At the LDA level, Mg2YRu2 (I4/mmm) shows an average DOS within approximately ±0.2 eV of the Fermi level of 1.389 states/eV per atom and a highest spin magnetic moment among all atomic sites of 0.014 μB.
According to rVV10, hexagonal YHBrI (No. 186) (remark: without LO-TO splitting) has a highest Γ-point phonon frequency of 980 cm^-1.
At the DD-r²SCANH level, tetragonal Ga2GeTe (No. 122) shows a calculated smallest valence-to-conduction band gap at the same k-point of 1.002 eV.
According to PET-MAD-S 1.6+D3(BJ) (machine-learned potential), monoclinic Bi2MgF8 (No. 12) has an E_form of -2.97 eV atom⁻¹.